AM05 run on FeIn2O4 in No. 141 finished: DOS within ~0.4 eV of E_F = 0.486 states/eV per atom, spin polarization near E_F = -95.06 %, largest atomic spin magnetic moment = 3.649 Bohr magnetons
HSE06 run on Mg6IrZn in I4/mmm, Pt substituting for Ir, 11.1% Pt finished: DOS within ~0.4 eV of E_F = 0.259 states/eV per atom
MS-B86bl run on BaNi3P2 in C2/m finished: DOS within ~0.4 eV of E_F = 0.653 states/eV per atom
LDA run on Pt7Cu in No. 225, Pb substitutional on Pt (next to 2 Cu and 10 Pt), 14.3% Pb finished: DOS within ~0.4 eV of E_F = 0.688 states/eV per atom
HSE06 run on rhombohedral perovskite LaNiO3, Sc substitutional on Ni, 25% Sc finished: DOS within ~0.4 eV of E_F = 0.112 states/eV per atom, spin polarization near E_F = 100 %, net spin magnetization integrated over the cell = 3 Bohr magnetons, largest atomic spin magnetic moment = 1.469 Bohr magnetons
optB88-vdW run on ZrRhSn in No. 190, Ir substitutional on Rh (9-fold site), 1 in 12 finished: DOS within ~0.4 eV of E_F = 0.423 states/eV per atom
PBEsol run on Ir7Zn in Fm-3m, neutral Ir vacancy (next to 10 Ir and 2 Zn), 32-atom cell finished: DOS within ~0.4 eV of E_F = 0.828 states/eV per atom
HSE06 run on Ti7Co6 in No. 166 finished: DOS within ~0.4 eV of E_F = 0.709 states/eV per atom
PBEsol run on Ti4C3Bi in P63/mmc, Hf substituting for Ti (6-fold site), 12.5% Hf finished: DOS within ~0.4 eV of E_F = 0.473 states/eV per atom
LDA run on Nb6VAl in No. 200, Hf substitutional on vanadium, 1 in 4 finished: DOS within ~0.4 eV of E_F = 1.077 states/eV per atom
HSE06 run on Ta3W5 in No. 229, Zr substitutional on Ta, 1 in 12 finished: DOS within ~0.4 eV of E_F = 0.539 states/eV per atom
LDA run on Zr3Zn3N in No. 227, Cd substitutional on Zr, 1 in 12 finished: DOS within ~0.4 eV of E_F = 0.590 states/eV per atom
HSE06 run on AgAuTe in C2/m, S substituting for Te, 25% S (remark: doubtful: it relaxed to a cell whose proportions differ from the given one's by over 8%) finished: DOS within ~0.4 eV of E_F = 0.043 states/eV per atom
HSE06 run on CeMo2CSi2 in P4/mmm finished: DOS within ~0.4 eV of E_F = 0.547 states/eV per atom
r²SCAN run on TiTaCo2Al4 in P4mm, Zn substituting for Al (next to 4 Co and 4 Ti), 25% Zn finished: DOS within ~0.4 eV of E_F = 0.654 states/eV per atom
r²SCAN+rVV10 run on Au2AgAlTe4 in No. 121 finished: DOS within ~0.4 eV of E_F = 0.525 states/eV per atom
PBEsol run on Ba3Cr2O8 in R-3m (remark: doubtful: the cells may differ in a second way, such as a distortion that only some of them made, so their differences needn't come from the stated change) finished: DOS within ~0.4 eV of E_F = 0.398 states/eV per atom
LDA run on Mg5HfAu6 in No. 2 finished: DOS within ~0.4 eV of E_F = 0.366 states/eV per atom
HSEsol run on A15 V3Sb, Si substitutional on Sb, 1 in 8 finished: DOS within ~0.4 eV of E_F = 0.442 states/eV per atom
PBEsol run on Sc2Fe3Si in No. 194 finished: DOS within ~0.4 eV of E_F = 0.797 states/eV per atom, spin polarization near E_F = -5.00 %, largest atomic spin magnetic moment = 1.438 Bohr magnetons
TM run on USi3 in Pm-3m, Zr substituting for U, 1 in 8 finished: DOS within ~0.4 eV of E_F = 0.729 states/eV per atom
PBEsol run on Mg2Ga in P31m finished: DOS within ~0.4 eV of E_F = 0.340 states/eV per atom
HSE06 run on NbAuAl in No. 107, neutral vacant Al site, 27-atom cell finished: DOS within ~0.4 eV of E_F = 0.365 states/eV per atom
PBEsol run on L12 NbRu3 in Pm-3m, Ni substituting for Ru, 1 in 24 finished: DOS within ~0.4 eV of E_F = 1.054 states/eV per atom
r²SCAN+rVV10 run on Mg5Ta3N8 in No. 166 finished: DOS within ~0.4 eV of E_F = 0.152 states/eV per atom
PBEsol run on Mg4La3 in No. 139, neutral vacant La site (next to 8 La and 4 Mg), 35-atom cell finished: DOS within ~0.4 eV of E_F = 0.993 states/eV per atom
OFR2 run on Pt2Ni3CuAl6 in No. 8 finished: DOS within ~0.4 eV of E_F = 0.315 states/eV per atom
r²SCAN+D3(BJ) run on TaSn3Se8 in No. 164, neutral Se on the Sn site (site 2 of 2), 36-atom cell finished: DOS within ~0.4 eV of E_F = 0.215 states/eV per atom
r²SCAN run on Ca3Sb2P in No. 173 finished: DOS within ~0.4 eV of E_F = 0.096 states/eV per atom, formation energy referenced to the P-62m phases of CaP and CaSb = 58.53 meV per atom
PBEsol run on RuO2 in Pa-3, As substituting for O, 1 in 16 finished: DOS within ~0.4 eV of E_F = 0.591 states/eV per atom
r²SCAN+rVV10 run on ScNi2Ga in No. 225, Li substitutional on Sc, 1 in 8 finished: DOS within ~0.4 eV of E_F = 0.640 states/eV per atom
r²SCAN run on Hf3Zr2TaN6 in P3m1, neutral Hf-on-Zr antisite (site 2 of 2), 48-atom cell finished: DOS within ~0.4 eV of E_F = 0.266 states/eV per atom